DFT results

At the harmonic transition-state theory on r2SCAN+rVV10//rev-vdW-DF2 level, Al(CH3)3Br(a) → Al(CH3)2Br(a) + CH3(a) on the molybdenum (110) surface (remark: the same calculation in rev-vdW-DF2 missed its lab check on barriers; an adsorbate has partly split; a pose with a barely broken bond is lower; the path may rise further; only an estimate, as no saddle converged; a reactant or product has no intact minimum; further bonds break past the saddle) shows a log₁₀ of the forward rate constant kf (s⁻¹) at 200 °C of 10.7, a log₁₀ of the forward rate constant kf (s⁻¹) at 300 °C of 10.9 and a log₁₀ of the forward rate constant kf (s⁻¹) at 400 °C of 11.0.
According to transition-state theory on optB88-vdW//r2SCAN+rVV10, the reaction Ru(C6H6)(chd) → Ru(chd)* + C6H6* (Ru(C6H6)(chd) = (benzene)(1,3-cyclohexadiene)ruthenium) on clean Ru(0001) (surface cell area 1.01 nm², p = 10 Pa) (remark: r2SCAN+rVV10 missed its lab check on sticking probabilities; a higher saddle may lie on the way; crowded by its periodic images; the adsorbed molecule has a nearly broken bond; the product can fall back, so it assumes a further step that takes 1 s; the saddle covers only part of the step; with estimated vibrations) has a log10 of the net turnover frequency in s⁻¹ at 150 °C, neglecting competing reactions of 3.4, a log10 of the net turnover frequency in s⁻¹ at 250 °C, neglecting competing reactions of 3.9, a log10 of the net turnover frequency in s⁻¹ at 350 °C, neglecting competing reactions of 3.6 and a log10 of the net turnover frequency in s⁻¹ at 450 °C, neglecting competing reactions of 3.4.
According to ωB97M-V//ωB97X-D3(BJ), the gas-phase ion-pair process e⁻ + Al(SiH3)3 → Al(SiH3)2⁺ + SiH3⁻ + e⁻ (remark: not checked against measurements) has a thermochemical threshold Eth(0 K) of 7.69 eV.
According to B2GP-PLYP-D3(BJ)//ωB97X-D3(BJ), the gas-phase dissociative ionization e⁻ + Fe(CO)3(NMe3) → Fe(CO)3⁺ + NMe3 + 2 e⁻ (remark: not checked against measurements; spin-contaminated) has a thermochemical threshold Eth(0 K) of 8.35 eV.
According to r2SCAN-D4/SMD//B3LYP-D4 with 12 explicit outer waters, ligand substitution in water (C4H5NO4²⁻ + [In(H2O)6]³⁺ ⇌ [In(C4H5NO4)(H2O)3]⁺ + 3 H2O) (ligand, in any protonation state: L-aspartate) (remark: the same calculation in ωB97M-V/SMD missed its lab check; the method's mean absolute error on like measurements is 1.9 log units) has a log K for binding at 25 °C of 13.1.
According to scalar-relativistic MP2, a pair of neutral Ge and Lu atoms in vacuum (zero of energy at infinitely separated atoms, lowest electronic state obtained) (remark: not checked against measurements) has an interaction potential at an internuclear distance of 1 Å of 172.6 eV, an interaction potential at an internuclear distance of 1.1 Å of 109.3 eV, an interaction potential at an internuclear distance of 1.2 Å of 69.40 eV, an interaction potential at an internuclear distance of 1.3 Å of 44.21 eV, an interaction potential at an internuclear distance of 1.4 Å of 28.18 eV and an interaction potential at an internuclear distance of 1.5 Å of 17.88 eV.
According to HSE06 on r2SCAN geometries, an O atom (neighbours Ga at 1.83 Å (which has 2 O), Ga at 1.90 Å (4 O), In at 2.12 Å (5 O); 2.72 Å from the defect) at an O vacancy holding one H (charge 0; as H on metal; the missing O was bonded to 2 In and 1 Ga; nearest metals Ga at 1.9 Å, In at 2.0 Å, In at 2.3 Å, Ga at 3.3 Å and Zn at 3.4 Å) in amorphous In-Ga-Zn-O (In:Ga:Zn = 3:2:1) (remark: not checked against measurements; a learned potential made the glass; it may ionize in a larger cell; this form is never the stable one in HSE06) has a ¹⁷O isotropic hyperfine coupling constant of -40.6 MHz, a ¹⁷O HFC tensor principal value of least magnitude of -32.1 MHz, a principal ¹⁷O hyperfine coupling constant of intermediate magnitude of -32.7 MHz and a largest-magnitude ¹⁷O A-tensor principal component of -57.1 MHz.
According to r2SCAN on r2SCAN+rVV10 geometries, a surface Si atom (bonded to 2 Co and Si, and to O of the adsorbate; 0.2 Å above the adsorbate-free surface's top heavy atom; one of 2 alike) beside reacted O2 (split into 2 × O (on Si)) on bare CoSi2(111), ending in a Si-Co-Si trilayer (coverage 0.91 per nm²) (remark: other products may be lower) has a Bader effective charge of silicon in the ground state of 1.11 e and a q_Bader(Si) with the core hole (hole charge included) of 0.47 e.
At the RPBE//r2SCAN+rVV10 level, the reaction hexyne → C6H9* + H* (by C-H scission; hexyne = 3-hexyne) on clean Co(0001) (in-plane cell area 0.84 nm²) (remark: not checked against measurements) shows an annealed-surface reaction energy, separated reactants to adsorbed products of -1.00 eV.
According to rev-vdW-DF2, MoO2Cl2 on clean Cu(111) (coverage 1.14 per nm², reacted: split into MoO2Cl (on Cu) and Cl (on Cu), 1 Mo-Cl bond opened) (remark: the same calculation in r2SCAN+rVV10 missed its lab check; other products may be lower) has a reactive adsorption energy from the gas (negative if exothermic) of -1.34 eV.
According to CCSD(T)//ωB97X-D3(BJ), the gas-phase ion-pair formation e⁻ + TaMe2 → TaMe⁺ + CH3⁻ + e⁻ (remark: not checked against measurements; spin-contaminated) has a thermochemical threshold Eth(0 K) of 9.90 eV.
According to r2SCAN ΔSCF on HSE06 geometries, an N atom (bonded to 1 H at 1.01 Å and 3 Ga at 1.95 to 1.98 Å; 1.1 Å into the GaN from the interface at the N face (000-1) of GaN) in a stack of HfO2/GaN(0001) (remark: atoms' shifts narrowly missed their lab check; one small model of the interface) has a N 1s binding energy shift relative to the average inside the GaN layer of 0.76 eV.
At the PBEsol level, the band of the N-H stretch of NH bonded to Al and Hf (one mode per cell) at the reacting site after the step N-H* + Hf(NEtMe)4 → N-Hf(NEtMe)3* + HNEtMe on AlN(10-10) slab with a single H adsorbed on every top-layer N and a single NH2 on every top-layer Al (0.9 nm² per periodic cell) (remark: the product may have lower forms) shows a harmonic vibrational wavenumber ν̃ of 3295 cm-1.
According to PBE0-D3(BJ)//ωB97X-D3(BJ), the gas-phase dissociative electron attachment e⁻ + C6F5 → C6F4 (SMILES Fc1c#cc(F)c(F)c1F) + F⁻ (parent molecule: pentafluorophenyl radical) (remark: not checked against measurements) has a thermochemical threshold Eth(0 K) of 0.86 eV.
At the scalar-relativistic CCSD(T) level, a pair of neutral Li and Hf atoms in vacuum (zero of energy at infinitely separated atoms, lowest electronic state obtained) (remark: not checked against measurements; lacks spin-orbit coupling, which matters here) shows an interaction potential at an internuclear distance of 2.2 Å of 0.034 eV.
According to DD-RSH-CAM, F on O's site in monoclinic HfO2 (space group P21/c) (on the 4e site with 3 Hf + 1 O neighbours at a mean 2.19 Å) (remark: a charge may not be stable; this method missed its lab check on levels) has a full width at half maximum of the emission band at 300 K for hole capture at charge 0 of 0.68 eV.